* SiH3(NMe2) adsorbed on AlN(10-10), with one OH on each top Al and one H on each top N, coverage 1.08 per nm², intact: ωB97M-V//r2SCAN+rVV10 (remark: not checked against measurements; the surface is metastable, as it has a lower form) adsorption energy E_ads (negative = exothermic) -0.56 eV
* Cl2 on aminated monoclinic HfO2(001) bearing 3.8 nm⁻² bridging NH2 and 3.8 nm⁻² bridging OH, coverage 0.95 per nm², intact: RPBE-D3//r2SCAN+rVV10 (remark: not checked against measurements; the surface is metastable, as it has a lower form; at best metastable, as a reacted form is lower in r2SCAN+rVV10; a bond of the surface opens) adsorption energy E_ads (negative = exothermic) -0.56 eV
* CH3 adsorbed on Si-terminated tetragonal WSi2(112) precovered with 6.4 Br per nm², 1.24 nm² cell: r2SCAN+rVV10//rev-vdW-DF2 (remark: the same calculation in rev-vdW-DF2 missed its lab check on clean surfaces; the surface itself rearranges; the layer rearranges into a higher form than its reference, and a lower one may exist; the layer has a lower arrangement that the search missed) E_ads (negative if bound) -1.97 eV, change in adsorption energy relative to the clean surface (positive = weaker binding) 0.90 eV
* Al(CH3CH(CH2)CH3)3 adsorbed on Al/Ni-terminated NiAl(110) precovered with 1.8 dmap per nm², 1.64 nm² cell, dmap: 1-dimethylamino-2-propoxide: RPBE//rev-vdW-DF2 (remark: the same calculation in rev-vdW-DF2 missed its lab check on clean surfaces) E_ads (negative if bound) 0.59 eV
* O2/Rh(211) precovered with hfac at a density of 1.7 nm⁻², 1.78 nm² cell, hfac: hexafluoroacetylacetonate: r2SCAN+rVV10//rev-vdW-DF2 (remark: the same calculation in rev-vdW-DF2 missed its lab check on clean surfaces; the layer has a lower arrangement that the search missed; the search may have missed a lower arrangement of the layer; the slab's lower magnetic state isn't used) E_ads (negative if bound) -1.94 eV
* Ir(CH2CHCH2)3 on the (111) surface of iridium precovered with 3.7 NH species per nm², 1.61 nm² cell: optB88-vdW//rev-vdW-DF2 (remark: the same calculation in rev-vdW-DF2 missed its lab check on clean surfaces; the layer rearranges into a lower form than its reference; the search may have missed a lower arrangement of the layer) E_ads (negative if bound) -0.82 eV
* WCl5 adsorbed on germanium (100)-(2×1) terminated with one H per dimer atom, coverage 0.78 per nm², intact: RPBE-D3//r2SCAN+rVV10 (remark: not checked against measurements) adsorption energy E_ads (negative = exothermic) -0.94 eV
* MoCl4 adsorbed on Si-terminated tetragonal MoSi2(112) precovered with 4.0 N(CH3)2 per nm², 1.24 nm² cell: optB88-vdW//rev-vdW-DF2 (remark: the same calculation in rev-vdW-DF2 missed its lab check on clean surfaces; the surface itself rearranges; a bond is so stretched that an adsorbate may be little more than its pieces; the layer rearranges into a higher form than its reference, and a lower one may exist; an adsorbed state may be short-lived) E_ads (negative if bound) -0.67 eV
* CH3NC(CH3)NCH2 adsorbed on Ru(10-15) precovered with 3.0 O per nm², 1.35 nm² cell: RPBE//rev-vdW-DF2 (remark: the same calculation in rev-vdW-DF2 missed its lab check on clean surfaces) E_ads (negative if bound) -1.20 eV, change in adsorption energy relative to the clean surface (positive = weaker binding) 1.11 eV
* HCHO adsorbed on a (110) molybdenum surface already carrying 2.3 acetylacetonate groups per square nanometer, 1.75 nm² cell, acac: acetylacetonate: RPBE//rev-vdW-DF2 (remark: the same calculation in rev-vdW-DF2 missed its lab check on clean surfaces; the layer has a lower arrangement that the search missed) E_ads (negative if bound) -0.76 eV
* CH3 adsorbed on Al-terminated θ-CuAl2(001) precovered with 3.3 dmap per nm², 1.83 nm² cell, dmap: 1-dimethylamino-2-propoxide: RPBE//rev-vdW-DF2 (remark: the same calculation in rev-vdW-DF2 missed its lab check on clean surfaces) E_ads (negative if bound) -2.21 eV
* GeH4 on GaN(0001) with 75% of top Ga sites capped by OH and 25% by H2O, coverage 0.95 per nm², intact: rev-vdW-DF2//r2SCAN+rVV10 (remark: not checked against measurements; the slab has an unscreened polarization field; the surface is metastable, as it has a lower form) adsorption energy E_ads (negative = exothermic) -0.18 eV
* H2O* on Al-terminated Ni2Al3(10-11): r2SCAN+rVV10//rev-vdW-DF2 (remark: the same calculation in rev-vdW-DF2 missed its lab check) E_ads (negative if bound) -0.85 eV